DFT results

At the r²SCAN+rVV10 level, monoclinic Pr₂C₃N₆ (C2/m) shows a volumetric mass density of 4.23 g/cc and a ΔE vs. competing phases of -315 meV/atom.